Relaxed structures from a DFT study of CH3CCC(CH3)O adsorbed on Al/Rh-terminated RhAl(110) precovered with 5.9 O per nm²

They can include metastable forms and reference structures, such as a clean host or a free molecule. Learned potentials proposed many of the starting structures, and made any amorphous part.

A slab (Al32C5H6O7Rh32), relaxed in rev-vdW-DF2 with the first 32 atoms held:
82
Lattice="10.3569 0 0 -3.4523 9.7646 0 0 0 25" pbc="T T F"
Rh 0.863 1.221 6
Al 3.452 1.221 6
Rh 6.042 1.221 6
Al 8.631 1.221 6
Al 0 3.662 6
Rh 2.589 3.662 6
Al 5.178 3.662 6
Rh 7.768 3.662 6
Rh -0.863 6.103 6
Al 1.726 6.103 6
Rh 4.315 6.103 6
Al 6.905 6.103 6
Al -1.726 8.544 6
Rh 0.863 8.544 6
Al 3.452 8.544 6
Rh 6.042 8.544 6
Al 0 0 8.114
Rh 2.589 0 8.114
Al 5.178 0 8.114
Rh 7.768 0 8.114
Rh -0.863 2.441 8.114
Al 1.726 2.441 8.114
Rh 4.315 2.441 8.114
Al 6.905 2.441 8.114
Al -1.726 4.882 8.114
Rh 0.863 4.882 8.114
Al 3.452 4.882 8.114
Rh 6.042 4.882 8.114
Rh -2.589 7.324 8.114
Al 0 7.324 8.114
Rh 2.589 7.324 8.114
Al 5.179 7.324 8.114
Rh 0.841 1.226 10.199
Al 3.462 1.198 10.206
Rh 6.015 1.211 10.212
Al 8.623 1.219 10.198
Al 5.22 3.631 10.243
Al 0.007 3.659 10.236
Rh 2.579 3.666 10.18
Rh 7.78 3.674 10.184
Rh -0.822 6.075 10.245
Al 1.728 6.107 10.229
Rh 4.32 6.11 10.159
Al 6.936 6.09 10.198
Al -1.701 8.525 10.208
Rh 0.87 8.528 10.218
Al 3.459 8.546 10.21
Rh 6.046 8.55 10.185
Rh 7.781 0.025 12.134
Rh 9.402 2.453 12.147
Rh 7.769 7.314 12.148
Rh -0.857 9.754 12.146
Rh 4.227 2.447 12.242
Rh 5.975 4.975 12.173
Rh 2.706 7.287 12.176
Rh 0.963 4.821 12.272
Al 3.493 4.945 12.345
Al 1.629 2.422 12.471
Al 5.17 7.358 12.489
Al 10.328 0.028 12.623
Al 8.6 4.928 12.65
Al 0.005 7.386 12.66
Al 5.181 0.085 12.764
O 1.149 1.036 13.52
O -0.554 5.923 13.539
O 1.296 8.285 13.539
O 6.28 8.344 13.505
O 6.552 0.868 13.64
Al 6.478 2.642 13.579
O 8.04 3.475 13.554
C 3.278 3.37 13.856
C 2.113 4.117 13.94
C 4.179 2.697 14.744
O 5.419 3.133 14.967
H 2.716 1.207 15.318
C 1.584 4.598 15.263
H 1.485 5.694 15.266
H 0.572 4.198 15.433
C 3.678 1.616 15.653
H 4.426 0.818 15.758
H 2.24 4.293 16.093
H 3.547 2.07 16.653

A slab (Al32C5H6O7Rh32), relaxed in rev-vdW-DF2 with the first 32 atoms held:
82
Lattice="10.3569 0 0 -3.4523 9.7646 0 0 0 25" pbc="T T F"
Rh 0.863 1.221 6
Al 3.452 1.221 6
Rh 6.042 1.221 6
Al 8.631 1.221 6
Al 0 3.662 6
Rh 2.589 3.662 6
Al 5.178 3.662 6
Rh 7.768 3.662 6
Rh -0.863 6.103 6
Al 1.726 6.103 6
Rh 4.315 6.103 6
Al 6.905 6.103 6
Al -1.726 8.544 6
Rh 0.863 8.544 6
Al 3.452 8.544 6
Rh 6.042 8.544 6
Al 0 0 8.114
Rh 2.589 0 8.114
Al 5.178 0 8.114
Rh 7.768 0 8.114
Rh -0.863 2.441 8.114
Al 1.726 2.441 8.114
Rh 4.315 2.441 8.114
Al 6.905 2.441 8.114
Al -1.726 4.882 8.114
Rh 0.863 4.882 8.114
Al 3.452 4.882 8.114
Rh 6.042 4.882 8.114
Rh -2.589 7.324 8.114
Al 0 7.324 8.114
Rh 2.589 7.324 8.114
Al 5.179 7.324 8.114
Rh 0.846 1.233 10.207
Al 3.46 1.206 10.197
Rh 6.017 1.195 10.213
Al 8.604 1.225 10.22
Al 5.21 3.624 10.233
Al -0.002 3.665 10.247
Rh 2.579 3.673 10.177
Rh 7.773 3.677 10.183
Rh -0.826 6.081 10.241
Al 1.724 6.096 10.228
Rh 4.315 6.101 10.194
Al 6.929 6.103 10.192
Al -1.714 8.53 10.198
Rh 0.857 8.532 10.194
Rh 6.046 8.547 10.175
Al 3.467 8.556 10.22
Rh 6.074 4.896 12.133
Rh 2.571 7.361 12.143
Rh -0.865 9.753 12.132
Rh 4.237 2.441 12.214
Rh 9.402 2.461 12.167
Rh 7.685 7.39 12.157
Rh 4.443 9.708 12.2
Rh 0.961 4.82 12.294
Al 10.348 0.005 12.511
Al 1.618 2.395 12.491
Al 3.515 4.984 12.474
Al 5.197 7.375 12.485
Al -1.733 4.903 12.605
Al -0.018 7.351 12.575
Al 5.271 0.162 12.724
O 1.109 0.993 13.517
O 7.946 3.521 13.539
O 4.59 6.029 13.492
O -1.064 6.272 13.538
O 1.119 8.438 13.457
Al 6.441 2.595 13.634
O 6.624 0.834 13.703
C 3.267 3.294 13.85
C 2.097 4.05 13.918
C 4.116 2.643 14.813
O 5.361 3.014 15.039
H 0.769 5.288 15.118
C 1.538 4.511 15.24
H 2.578 1.227 15.377
C 3.549 1.6 15.724
H 4.261 0.772 15.848
H 1.068 3.659 15.759
H 2.343 4.913 15.878
H 3.425 2.072 16.716

A slab (Al32C5H6O7Rh32), relaxed in rev-vdW-DF2 with the first 32 atoms held:
82
Lattice="10.3569 0 0 -3.4523 9.7646 0 0 0 25" pbc="T T F"
Rh 0.863 1.221 6
Al 3.452 1.221 6
Rh 6.042 1.221 6
Al 8.631 1.221 6
Al 0 3.662 6
Rh 2.589 3.662 6
Al 5.178 3.662 6
Rh 7.768 3.662 6
Rh -0.863 6.103 6
Al 1.726 6.103 6
Rh 4.315 6.103 6
Al 6.905 6.103 6
Al -1.726 8.544 6
Rh 0.863 8.544 6
Al 3.452 8.544 6
Rh 6.042 8.544 6
Al 0 0 8.114
Rh 2.589 0 8.114
Al 5.178 0 8.114
Rh 7.768 0 8.114
Rh -0.863 2.441 8.114
Al 1.726 2.441 8.114
Rh 4.315 2.441 8.114
Al 6.905 2.441 8.114
Al -1.726 4.882 8.114
Rh 0.863 4.882 8.114
Al 3.452 4.882 8.114
Rh 6.042 4.882 8.114
Rh -2.589 7.324 8.114
Al 0 7.324 8.114
Rh 2.589 7.324 8.114
Al 5.179 7.324 8.114
Rh 0.845 1.233 10.21
Al 3.457 1.204 10.193
Rh 6.017 1.196 10.209
Al 8.603 1.226 10.223
Al 5.211 3.629 10.225
Rh 2.573 3.674 10.171
Rh 7.774 3.678 10.181
Rh -0.823 6.08 10.245
Al 1.725 6.096 10.228
Rh 4.317 6.101 10.196
Al 6.93 6.105 10.191
Al -1.715 8.531 10.199
Rh 0.858 8.532 10.194
Rh 6.045 8.549 10.177
Al 3.467 8.557 10.223
Al -0.003 3.664 10.251
Rh 6.079 4.894 12.13
Rh 2.571 7.356 12.145
Rh -0.862 9.754 12.133
Rh 4.243 2.453 12.19
Rh 9.401 2.461 12.173
Rh 7.684 7.391 12.157
Rh 4.441 9.709 12.204
Rh 0.972 4.81 12.3
Al 10.348 0.007 12.517
Al 1.627 2.387 12.502
Al 3.528 4.979 12.477
Al 5.193 7.371 12.487
Al -1.727 4.899 12.612
Al -0.022 7.344 12.575
Al 5.261 0.16 12.722
O 1.117 0.986 13.527
O 7.914 3.531 13.539
O 4.604 6.018 13.501
O -1.082 6.282 13.543
O 1.117 8.43 13.454
Al 6.409 2.596 13.616
O 6.609 0.837 13.705
C 3.287 3.28 13.862
C 2.112 4.045 13.917
C 4.071 2.712 14.939
O 5.341 2.935 15.087
H 0.8 5.339 15.076
C 1.549 4.547 15.224
H 2.442 1.458 15.595
H 1.049 3.72 15.756
H 2.353 4.947 15.865
C 3.411 1.833 15.952
H 4.077 0.999 16.212
H 3.251 2.428 16.868

A slab (Al32C5H6O7Rh32), relaxed in rev-vdW-DF2 with the first 32 atoms held:
82
Lattice="10.3569 0 0 -3.4523 9.7646 0 0 0 25" pbc="T T F"
Rh 0.863 1.221 6
Al 3.452 1.221 6
Rh 6.042 1.221 6
Al 8.631 1.221 6
Al 0 3.662 6
Rh 2.589 3.662 6
Al 5.178 3.662 6
Rh 7.768 3.662 6
Rh -0.863 6.103 6
Al 1.726 6.103 6
Rh 4.315 6.103 6
Al 6.905 6.103 6
Al -1.726 8.544 6
Rh 0.863 8.544 6
Al 3.452 8.544 6
Rh 6.042 8.544 6
Al 0 0 8.114
Rh 2.589 0 8.114
Al 5.178 0 8.114
Rh 7.768 0 8.114
Rh -0.863 2.441 8.114
Al 1.726 2.441 8.114
Rh 4.315 2.441 8.114
Al 6.905 2.441 8.114
Al -1.726 4.882 8.114
Rh 0.863 4.882 8.114
Al 3.452 4.882 8.114
Rh 6.042 4.882 8.114
Rh -2.589 7.324 8.114
Al 0 7.324 8.114
Rh 2.589 7.324 8.114
Al 5.179 7.324 8.114
Rh 0.856 8.537 10.133
Rh 0.859 1.228 10.245
Al 3.458 1.228 10.216
Rh 6.041 1.218 10.172
Al 8.642 1.202 10.219
Rh 7.796 3.641 10.204
Al 0.024 3.651 10.194
Rh 2.599 3.667 10.194
Al 5.169 3.675 10.221
Rh -0.841 6.091 10.204
Al 1.748 6.104 10.216
Rh 4.309 6.115 10.238
Al 6.9 6.095 10.203
Al -1.734 8.539 10.2
Al 3.447 8.543 10.218
Rh 6.023 8.552 10.229
Rh 0.91 4.822 12.138
Rh -2.571 7.294 12.136
Rh -0.78 9.701 12.137
Rh 7.717 0.077 12.245
Rh 4.411 2.347 12.193
Rh 6.154 4.821 12.177
Rh 2.549 7.399 12.165
Rh 9.461 2.436 12.251
Al 6.883 2.483 12.413
Al 8.635 4.852 12.431
Al 1.809 2.313 12.607
Al 3.492 4.97 12.614
Al -0.081 7.148 12.552
Al 6.907 9.705 12.66
Al 5.081 7.404 12.824
Al 5.25 0.182 13.124
O 0.816 8.468 13.334
O 2.542 3.708 13.461
O 0.615 1.37 13.554
O -0.68 5.79 13.558
O 4.753 5.81 13.571
O 6.491 8.218 13.581
C 7.717 1.189 14.052
C 8.392 2.36 14.081
O 5.799 0.177 14.948
C 7.043 0.444 15.08
H 8.378 4.245 15.156
C 8.73 3.208 15.266
H -0.529 3.26 15.365
H 8.848 0.037 16.178
H 8.311 2.792 16.195
C 4.309 9.725 16.295
H 4.017 8.689 16.516
H 7.441 0.578 17.152

A slab (Al32O6Rh32), relaxed in rev-vdW-DF2 with the first 32 atoms held:
70
Lattice="10.3569 0 0 -3.4523 9.7646 0 0 0 25" pbc="T T F"
Rh 0.863 1.221 6
Al 3.452 1.221 6
Rh 6.042 1.221 6
Al 8.631 1.221 6
Al 0 3.662 6
Rh 2.589 3.662 6
Al 5.178 3.662 6
Rh 7.768 3.662 6
Rh -0.863 6.103 6
Al 1.726 6.103 6
Rh 4.315 6.103 6
Al 6.905 6.103 6
Al -1.726 8.544 6
Rh 0.863 8.544 6
Al 3.452 8.544 6
Rh 6.042 8.544 6
Al 0 0 8.114
Rh 2.589 0 8.114
Al 5.178 0 8.114
Rh 7.768 0 8.114
Rh -0.863 2.441 8.114
Al 1.726 2.441 8.114
Rh 4.315 2.441 8.114
Al 6.905 2.441 8.114
Al -1.726 4.882 8.114
Rh 0.863 4.882 8.114
Al 3.452 4.882 8.114
Rh 6.042 4.882 8.114
Rh -2.589 7.324 8.114
Al 0 7.324 8.114
Rh 2.589 7.324 8.114
Al 5.179 7.324 8.114
Rh 0.847 1.223 10.184
Al 3.472 1.199 10.21
Rh 6.046 1.223 10.211
Al 8.64 1.214 10.201
Al 5.199 3.647 10.222
Al 0.011 3.669 10.217
Rh 2.586 3.658 10.16
Rh 7.767 3.657 10.211
Rh -0.85 6.091 10.235
Al 1.726 6.103 10.232
Rh 4.318 6.107 10.16
Al 6.932 6.091 10.21
Al -1.702 8.527 10.22
Rh 0.879 8.536 10.235
Al 3.449 8.532 10.217
Rh 6.034 8.558 10.184
Rh 7.738 0.028 12.135
Rh 9.457 2.46 12.135
Rh 2.592 0.008 12.165
Rh 4.2 2.502 12.188
Rh 0.983 4.788 12.201
Rh 5.946 4.971 12.188
Rh 2.718 7.242 12.201
Rh 7.761 7.318 12.165
Al 3.457 4.879 12.382
Al 1.691 2.441 12.486
Al 5.167 7.357 12.486
Al 10.313 0.031 12.614
Al 6.782 2.528 12.704
Al -1.75 4.992 12.751
Al -0.049 7.358 12.794
Al 1.615 9.751 12.751
O 6.32 1.004 13.518
O 1.082 1.099 13.506
O 8.065 3.472 13.518
O 6.229 8.378 13.506
O -0.374 5.781 13.575
O 1.329 8.191 13.575
